Computed values

formula	space group	functional	result
AgSn2	I4/mcm	HISS	D(E) averaged from about 0.4 eV below to about 0.4 eV above E<sub>F</sub> 0.367 states/eV per atom
Ga<sub>2</sub>AlBN<sub>4</sub>	R3m, #160	GGA-PBEsol	cell volume per atom 9.8 Å3/atom